Relaxed structures from a DFT study of these cases:
- solid Cd(C12H28NP2Te2)2 (C12H28NP2Te2 has SMILES CC(C)P(=[Te])(N=P([Te-])(C(C)C)C(C)C)C(C)C); molecular crystal
- gaseous Cd(C12H28NP2Te2)2 (C12H28NP2Te2 has SMILES CC(C)P(=[Te])(N=P([Te-])(C(C)C)C(C)C)C(C)C)

They can include metastable forms, forms that only their symmetry keeps from distorting, and reference structures, such as a clean host or a free molecule. Many lattices were held, and may come from another functional.

The crystal (Cd(C12H28NP2Te2)2), relaxed in rev-vdW-DF2 with the lattice free:
{"group": "P-1", "cell": {"a": 9.532, "b": 20.162, "c": 21.939, "alpha": 70.85, "beta": 80.9, "gamma": 78.18}, "sites": [["C", "2i", 0.0025, 0.6437, 0.0083], ["C", "2i", 0.0035, 0.9729, 0.1025], ["C", "2i", 0.0241, 0.8235, 0.408], ["C", "2i", 0.0435, 0.7193, 0.1517], ["C", "2i", 0.0513, 0.7985, 0.1187], ["C", "2i", 0.0668, 0.2173, 0.1669], ["C", "2i", 0.067, 0.8098, 0.8396], ["C", "2i", 0.0713, 0.8861, 0.7951], ["C", "2i", 0.0853, 0.8933, 0.3839], ["C", "2i", 0.0909, 0.9263, 0.3102], ["C", "2i", 0.1066, 0.8136, 0.0467], ["C", "2i", 0.1153, 0.0543, 0.9174], ["C", "2i", 0.1241, 0.8903, 0.5307], ["C", "2i", 0.1252, 0.3788, 0.6451], ["C", "2i", 0.1321, 0.5868, 0.002], ["C", "2i", 0.15, 0.1133, 0.3366], ["C", "2i", 0.1858, 0.5101, 0.2436], ["C", "2i", 0.1913, 0.4366, 0.5904], ["C", "2i", 0.1933, 0.5844, 0.4702], ["C", "2i", 0.1967, 0.6615, 0.54], ["C", "2i", 0.2268, 0.3138, 0.489], ["C", "2i", 0.2313, 0.586, 0.535], ["C", "2i", 0.2475, 0.8458, 0.5003], ["C", "2i", 0.2512, 0.5864, 0.0416], ["C", "2i", 0.2611, 0.0066, 0.9126], ["C", "2i", 0.2727, 0.4758, 0.3024], ["C", "2i", 0.284, 0.1049, 0.4305], ["C", "2i", 0.2909, 0.373, 0.4348], ["C", "2i", 0.2977, 0.1029, 0.3605], ["C", "2i", 0.311, 0.5323, 0.3266], ["C", "2i", 0.3145, 0.231, 0.015], ["C", "2i", 0.3333, 0.4555, 0.9537], ["C", "2i", 0.3355, 0.0679, 0.6095], ["C", "2i", 0.3421, 0.9354, 0.6458], ["C", "2i", 0.3553, 0.416, 0.5794], ["C", "2i", 0.3606, 0.5311, 0.9157], ["C", "2i", 0.3667, 0.8093, 0.8935], ["C", "2i", 0.3852, 0.7893, 0.8307], ["C", "2i", 0.3905, 0.8423, 0.5254], ["C", "2i", 0.3915, 0.3011, 0.7865], ["C", "2i", 0.3925, 0.0999, 0.0289], ["C", "2i", 0.4015, 0.2854, 0.859], ["C", "2i", 0.4166, 0.1753, 0.9885], ["C", "2i", 0.427, 0.5365, 0.8463], ["C", "2i", 0.4276, 0.9959, 0.6112], ["C", "2i", 0.4462, 0.3469, 0.4118], ["C", "2i", 0.464, 0.6915, 0.1298], ["C", "2i", 0.4704, 0.2591, 0.176], ["Cd", "2i", 0.0892, 0.6318, 0.7368], ["Cd", "2i", 0.4762, 0.1155, 0.7518], ["H", "2i", 0.0006, 0.0301, 0.0762], ["H", "2i", 0.0073, 0.3925, 0.652], ["H", "2i", 0.0078, 0.8033, 0.4613], ["H", "2i", 0.011, 0.7077, 0.2041], ["H", "2i", 0.0133, 0.033, 0.8451], ["H", "2i", 0.0183, 0.8891, 0.5174], ["H", "2i", 0.0191, 0.0591, 0.7049], ["H", "2i", 0.0192, 0.9324, 0.4069], ["H", "2i", 0.0284, 0.8049, 0.0193], ["H", "2i", 0.0309, 0.0797, 0.1958], ["H", "2i", 0.0343, 0.2978, 0.8699], ["H", "2i", 0.0346, 0.6968, 0.9921], ["H", "2i", 0.0419, 0.3677, 0.9404], ["H", "2i", 0.0636, 0.2217, 0.2159], ["H", "2i", 0.0666, 0.8078, 0.8907], ["H", "2i", 0.0764, 0.5997, 0.4665], ["H", "2i", 0.0771, 0.2699, 0.1319], ["H", "2i", 0.0792, 0.5384, 0.2566], ["H", "2i", 0.0804, 0.6821, 0.5396], ["H", "2i", 0.0807, 0.1683, 0.6109], ["H", "2i", 0.0823, 0.8881, 0.7438], ["H", "2i", 0.0832, 0.3551, 0.0205], ["H", "2i", 0.0866, 0.1649, 0.3385], ["H", "2i", 0.0889, 0.0561, 0.9678], ["H", "2i", 0.0898, 0.0709, 0.3674], ["H", "2i", 0.0965, 0.5343, 0.0199], ["H", "2i", 0.0966, 0.7822, 0.3902], ["H", "2i", 0.1121, 0.945, 0.092], ["H", "2i", 0.1167, 0.3325, 0.5075], ["H", "2i", 0.1213, 0.8686, 0.5839], ["H", "2i", 0.1234, 0.8155, 0.1436], ["H", "2i", 0.1288, 0.8684, 0.0244], ["H", "2i", 0.1402, 0.9463, 0.516], ["H", "2i", 0.142, 0.4451, 0.5453], ["H", "2i", 0.1423, 0.9743, 0.2932], ["H", "2i", 0.1499, 0.6872, 0.145], ["H", "2i", 0.1517, 0.8878, 0.2857], ["H", "2i", 0.1518, 0.3278, 0.6341], ["H", "2i", 0.1598, 0.9091, 0.8028], ["H", "2i", 0.1604, 0.1117, 0.2864], ["H", "2i", 0.1637, 0.1791, 0.1593], ["H", "2i", 0.1681, 0.3705, 0.6913], ["H", "2i", 0.1692, 0.4702, 0.2222], ["H", "2i", 0.2018, 0.228, 0.0119], ["H", "2i", 0.2053, 0.5815, 0.092], ["H", "2i", 0.2081, 0.7772, 0.0415], ["H", "2i", 0.2131, 0.1545, 0.4339], ["H", "2i", 0.2132, 0.564, 0.3432], ["H", "2i", 0.2235, 0.2689, 0.4714], ["H", "2i", 0.2236, 0.7915, 0.5119], ["H", "2i", 0.2262, 0.5316, 0.4632], ["H", "2i", 0.2313, 0.6642, 0.5846], ["H", "2i", 0.2362, 0.0593, 0.4641], ["H", "2i", 0.2444, 0.077, 0.5808], ["H", "2i", 0.2445, 0.5492, 0.2063], ["H", "2i", 0.2453, 0.9429, 0.6211], ["H", "2i", 0.248, 0.6226, 0.43], ["H", "2i", 0.2538, 0.6961, 0.4977], ["H", "2i", 0.2551, 0.4403, 0.9307], ["H", "2i", 0.2573, 0.9533, 0.948], ["H", "2i", 0.2653, 0.8454, 0.8992], ["H", "2i", 0.2803, 0.0936, 0.0287], ["H", "2i", 0.2869, 0.0003, 0.8637], ["H", "2i", 0.288, 0.4184, 0.4531], ["H", "2i", 0.2911, 0.4493, 0.0047], ["H", "2i", 0.2912, 0.0684, 0.6591], ["H", "2i", 0.2947, 0.2935, 0.5297], ["H", "2i", 0.2959, 0.6364, 0.0219], ["H", "2i", 0.2989, 0.282, 0.7774], ["H", "2i", 0.3035, 0.3138, 0.8799], ["H", "2i", 0.3065, 0.9357, 0.696], ["H", "2i", 0.3284, 0.2203, 0.0664], ["H", "2i", 0.3329, 0.2858, 0.989], ["H", "2i", 0.3399, 0.5415, 0.043], ["H", "2i", 0.3476, 0.5663, 0.5395], ["H", "2i", 0.3496, 0.0278, 0.9227], ["H", "2i", 0.3579, 0.1448, 0.3281], ["H", "2i", 0.3582, 0.5179, 0.8214], ["H", "2i", 0.3665, 0.7215, 0.1488], ["H", "2i", 0.3701, 0.5688, 0.2867], ["H", "2i", 0.3706, 0.7612, 0.936], ["H", "2i", 0.3724, 0.4424, 0.2888], ["H", "2i", 0.3793, 0.359, 0.7625], ["H", "2i", 0.3808, 0.8383, 0.7888], ["H", "2i", 0.381, 0.5093, 0.3664], ["H", "2i", 0.3817, 0.2308, 0.1774], ["H", "2i", 0.382, 0.3628, 0.5728], ["H", "2i", 0.3838, 0.817, 0.5783], ["H", "2i", 0.3881, 0.1043, 0.4464], ["H", "2i", 0.3958, 0.1126, 0.588], ["H", "2i", 0.4036, 0.8825, 0.6474], ["H", "2i", 0.4036, 0.4536, 0.5362], ["H", "2i", 0.4075, 0.4134, 0.6218], ["H", "2i", 0.4121, 0.0895, 0.0797], ["H", "2i", 0.4132, 0.8967, 0.5147], ["H", "2i", 0.4343, 0.5477, 0.9402], ["H", "2i", 0.4347, 0.4176, 0.9533], ["H", "2i", 0.4408, 0.5913, 0.8175], ["H", "2i", 0.4507, 0.3064, 0.3875], ["H", "2i", 0.4552, 0.2745, 0.2206], ["H", "2i", 0.4555, 0.837, 0.8929], ["H", "2i", 0.4558, 0.6994, 0.0783], ["H", "2i", 0.4615, 0.308, 0.1342], ["H", "2i", 0.4645, 0.059, 0.0105], ["H", "2i", 0.4652, 0.9955, 0.5608], ["H", "2i", 0.4658, 0.6344, 0.1561], ["H", "2i", 0.4665, 0.4977, 0.1526], ["H", "2i", 0.4699, 0.8196, 0.0116], ["H", "2i", 0.481, 0.8118, 0.503], ["H", "2i", 0.4902, 0.2753, 0.7641], ["H", "2i", 0.4918, 0.678, 0.5457], ["H", "2i", 0.4992, 0.61, 0.6219], ["N", "2i", 0.031, 0.4542, 0.3963], ["N", "2i", 0.2332, 0.176, 0.9036], ["N", "2i", 0.2422, 0.6756, 0.8867], ["N", "2i", 0.308, 0.9586, 0.3962], ["P", "2i", 0.1283, 0.1484, 0.8708], ["P", "2i", 0.1399, 0.5243, 0.6047], ["P", "2i", 0.1739, 0.4123, 0.3677], ["P", "2i", 0.1966, 0.5987, 0.916], ["P", "2i", 0.2335, 0.7472, 0.8273], ["P", "2i", 0.265, 0.8823, 0.4111], ["P", "2i", 0.3917, 0.1905, 0.9028], ["P", "2i", 0.4017, 0.0174, 0.353], ["Te", "2i", 0.0048, 0.5703, 0.8705], ["Te", "2i", 0.1637, 0.3123, 0.3278], ["Te", "2i", 0.1733, 0.1608, 0.7547], ["Te", "2i", 0.2523, 0.5128, 0.7019], ["Te", "2i", 0.2582, 0.7392, 0.716], ["Te", "2i", 0.4001, 0.8827, 0.1388], ["Te", "2i", 0.4289, 0.791, 0.37], ["Te", "2i", 0.4498, 0.0323, 0.2362]]}

A free molecule (24 C, 1 Cd, 56 H, 2 N, 4 P and 4 Te atoms), relaxed in rev-vdW-DF2:
91
pbc="F F F"
H 0.596 6.094 -0.778
H 0.622 5.718 -2.516
H 1.472 4.656 -1.36
H -0.872 4.807 0.832
H 0.109 3.375 0.427
H -1.667 3.293 0.315
H -1.494 5.26 -5.436
H -1.435 5.73 -3.723
H -2.64 4.538 -4.28
H -1.829 2.232 -5.187
H -0.638 3.05 -6.233
H -0.1 1.801 -5.076
H -5.826 3.775 -0.608
H -4.152 4.085 -1.144
H -4.458 3.013 0.251
H -6.42 3.096 -2.94
H -5.628 1.729 -3.753
H -4.755 3.271 -3.546
H -5.616 -0.444 -2.77
H -4.491 -1.467 -1.836
H -4.715 -1.745 -3.582
H -2.261 -1.499 -4.147
H -1.965 -1.415 -2.391
H -1.307 -0.153 -3.463
H -1.791 -2.544 3.843
H -0.603 -3.015 2.598
H -1.178 -1.335 2.686
H -0.371 -3.432 5.658
H 1.253 -2.793 5.994
H 0.997 -3.89 4.616
H 5.071 -0.362 4.859
H 4.146 0.571 3.648
H 4.675 -1.091 3.281
H 3.28 0.094 6.546
H 1.606 -0.457 6.313
H 2.219 0.941 5.394
H 4.859 -0.696 -0.596
H 3.898 -0.464 0.89
H 3.079 -0.672 -0.675
H 6.084 -2.6 0.389
H 5.267 -4.091 0.906
H 5.179 -2.631 1.92
H 1.479 -6.555 2.073
H 0.432 -5.405 1.197
H 1.074 -4.979 2.803
H 2.969 -6.693 0.069
H 3.816 -5.269 -0.575
H 2.068 -5.468 -0.857
H -1.591 5.032 -1.534
H 0.42 4.1 -4.214
H -5.594 1.364 -1.263
H -3.682 0.535 -4.046
H -0.089 -1.008 4.883
H 3.187 -1.98 5.085
H 3.886 -3.003 -0.864
H 3.403 -4.978 1.89
N -2.3 2.429 -2.434
N 2.325 -2.455 2.46
Te 1.103 1.522 -2.15
Te -2.821 0.293 0.331
Te 1.212 0.918 2.397
Te 0.506 -2.733 -0.578
C 0.571 5.272 -1.511
C -0.794 3.943 0.151
C -1.602 4.884 -4.406
C -0.804 2.632 -5.228
C -4.832 3.319 -0.737
C -5.459 2.573 -3.068
C -4.648 -0.966 -2.804
C -2.172 -0.811 -3.29
C -0.898 -2.211 3.29
C 0.554 -3.061 5.188
C 4.299 -0.433 4.076
C 2.487 -0.05 5.795
C 3.939 -1 -0.072
C 5.181 -2.995 0.882
C 1.308 -5.487 1.858
C 2.875 -5.612 -0.121
C -0.691 4.433 -1.295
C -0.62 3.729 -4.174
C -4.929 2.13 -1.699
C -3.477 -0.032 -3.117
C 0.224 -1.875 4.274
C 2.999 -0.968 4.681
C 3.935 -2.517 0.127
C 2.55 -4.891 1.191
P -0.817 3.012 -2.477
P -3.275 1.309 -1.854
P 1.73 -1.277 3.367
P 2.376 -3.058 0.979
Cd -0.006 0.006 -0.006
